{"formula": "NiAs-type titanium monoselenide", "case": "aluminum atom occupying a titanium lattice site (Al_{Ti}), sublattice concentration 1/18", "xc": "HSE06", "remark": "doubtful: the cells may differ in a second way, such as a distortion that only some of them made, so their differences needn't come from the stated change", "energy of substitution [eV]": 2.64}
{"formula": "pyrochlore-type indium disilicate", "case": "antimony atom occupying a silicon lattice site (Sb_{Si}), sublattice concentration 1/8", "xc": "PBEsol", "energy of substitution [eV]": 5.57}
{"formula": "MgLa2GeO6", "sg": "R-3", "case": "In substituting for Ge, 1 in 4", "xc": "HSE06", "remark": "doubtful: it includes the strain energy of another functional's geometry", "energy of substitution [eV]": 4.50}
{"formula": "VTi2Si2", "sg": "#127", "case": "germanium atom occupying a silicon lattice site (Ge_{Si}), sublattice concentration 1/12", "xc": "LAK", "remark": "doubtful: it includes the strain energy of another functional's geometry", "energy of substitution [eV]": 0.45}
{"formula": "orthorhombic mercury oxide", "case": "manganese atom occupying a mercury lattice site (Mn_{Hg}), sublattice concentration 1/16", "xc": "LDA", "remark": "doubtful: it includes the strain energy of another functional's geometry", "energy of substitution [eV]": -2.35}
{"formula": "infinite-layer SrCuO2", "sg": "P4/mmm", "case": "Sn substituting for Cu, 1 in 8", "xc": "LDA", "remark": "doubtful: it includes the strain energy of another functional's geometry", "energy of substitution [eV]": -1.14}
{"formula": "Sr2NbN3", "sg": "C2/c", "case": "Hf substituting for Nb, 1 in 4", "xc": "HSE06", "energy of substitution [eV]": 1.53}
{"formula": "WHfSi", "sg": "#62", "case": "rhenium atom occupying a tungsten lattice site (Re_{W}), sublattice concentration 1/8", "xc": "LAK", "remark": "doubtful: it includes the strain energy of another functional's geometry", "energy of substitution [eV]": -0.09}
{"formula": "Al2NiFe", "sg": "#123", "case": "copper atom occupying a nickel lattice site (Cu_{Ni}), sublattice concentration 1/8", "xc": "PET-OMat-S (machine-learned potential)", "energy of substitution [eV]": 0.77}
{"formula": "Sr2Ca2SbBiO", "sg": "I4mm", "case": "As substituting for Bi, 1 in 5", "xc": "r2SCAN+D4", "energy of substitution [eV]": -0.60}
{"formula": "Nb5Si3", "sg": "Fmmm", "case": "V substituting for Si (10-fold site), 1 in 12", "xc": "r2SCAN+SOC", "remark": "doubtful: it includes the strain energy of another functional's geometry", "energy of substitution [eV]": 2.98}
{"formula": "GaFe3Ta2", "sg": "#194", "case": "lead atom occupying a gallium lattice site (Pb_{Ga}), sublattice concentration 1/6", "xc": "r2SCAN", "energy of substitution [eV]": 2.80}
{"formula": "Cu3CsO2", "sg": "#164", "case": "zinc atom occupying a copper lattice site (Zn_{Cu}), sublattice concentration 1/18", "xc": "LDA", "remark": "doubtful: it includes the strain energy of another functional's geometry", "energy of substitution [eV]": 0.90}
{"formula": "PtTiSTe3", "sg": "#156", "case": "nitrogen atom occupying a sulfur lattice site (N_{S}), sublattice concentration 1/4", "xc": "MS-B86bl", "remark": "doubtful: it includes the strain energy of another functional's geometry", "energy of substitution [eV]": 0.96}
{"formula": "FePt3", "sg": "P4/mmm", "case": "Ni substituting for Fe, 1 in 8", "xc": "r2SCAN", "remark": "doubtful", "energy of substitution [eV]": 0.92}
{"formula": "InSc5YN7", "sg": "#8", "case": "sulfur atom occupying a nitrogen lattice site (S_{N}) (site 3 of 7), sublattice concentration 1/28", "xc": "PBEsol", "energy of substitution [eV]": 0.61}